Simulation summary

an O vacancy with added NH near the interface of amorphous SiO2 on amorphous InGaZnO4, 0.8 Å into the amorphous InGaZnO4 from interface 1; HSE06 (remark: one site in one model; not checked against measurements); binding energy of NH at the defect relative to a free NH radical (positive if bound), same charge +1 before and after 4.54 eV; binding energy of NH at the defect relative to a free NH radical (positive if bound), same charge 0 before and after 6.16 eV
CH3NCH2* → CH2NCH2* + H* on N/Ti-terminated TiN(100); harmonic transition-state theory on RPBE//rev-vdW-DF2; log10(k_f/s⁻¹) at 200 °C 1.6; log10(k_f/s⁻¹) at 300 °C 3.3; log10(k_f/s⁻¹) at 400 °C 4.6; base-10 logarithm of the per-site reverse rate constant in s⁻¹ at 300 °C and unit coverages 10.5; log10 of the reaction probability per gas-surface collision at 300 °C -11.5
clean Ir(111), N atom (in C2H6N; bonded to 2 C, and to Ir of the surface) of reacted Sn(NMe2)4 (split into C6H18N3Sn (on Ir) and C2H6N (on Ir)), θ = 0.98 nm⁻²; RPBE ΔSCF on r²SCAN+rVV10 geometries (remark: not checked against measurements; other products may be lower); N 1s binding energy shift with respect to N bound to 2 C and one Sn in gas-phase TDMASn after adding the work function of the adsorbate-free surface -0.45 eV
otherwise H-covered Si(001)-2×1 with rebonded SB steps, reaction GeH3CH3(g) → GeH2CH3* + H* (dissociative adsorption) at two neighbouring rebonded atoms at a step's foot (bare Si and bare Si), 4.73 nm² cell; transition-state theory on r²SCAN+rVV10 (remark: this method missed its lab check on barriers); log k (base 10, s⁻¹) referenced to the adsorbed state, T = 800 °C 12.0; log k (base 10, s⁻¹) referenced to the adsorbed state, T = 1000 °C 12.1
the transition state of the gas-phase abstraction MoBr4 + CH3 → MoBr3 + CH3Br, quartet path; ωB97X-D3(BJ); imaginary-mode wavenumber (magnitude) 380 cm-1; Mo···C separation in the additional bonding contact between the reactants 4.83 angstrom; MBO of the extra Mo–C bond between the two reactants 0.13; Σq_Hirshfeld (atoms of reactant 1) -0.10 e; integrated spin density on the atoms of reactant 1 2.39
Si-Si scission by HCl(aq) (Si model cluster: Si(SiH3)2(OH)-SiH3), microsolvated by 3 additional H2O, c(preassociated etchant) = 1 mol/L, direct path without an adduct; r²SCAN-D4/SMD//B3LYP-D4 (remark: this method missed its lab check; the change with temperature is unreliable); log10 of the per-bond transition state theory rate in s⁻¹ at 80 °C with 1 M preformed etchant complex -7.5
amorphous InGaZnO4 of low density (5.24 g/cm³), In atom (bonded to 5 O; 3.13 Å from the defect) at an O vacancy holding one H (charge +1; as H on metal; the missing O was bonded to 2 In and 1 Ga; nearest metals In at 2.0 Å, Ga at 2.0 Å, In at 2.1 Å, Ga at 3.0 Å and In at 3.5 Å); LAK on r²SCAN geometries (remark: such values missed their lab check, which had only other elements; a learned potential made the glass); nuclear quadrupole interaction constant C_Q(¹¹⁵In) -389 MHz
gaseous PtS2, name: platinum disulfide; ωB97M-V//ωB97X-D3(BJ) (remark: spin-contaminated); E(anion//anion) − E(anion//neutral) 0.04 eV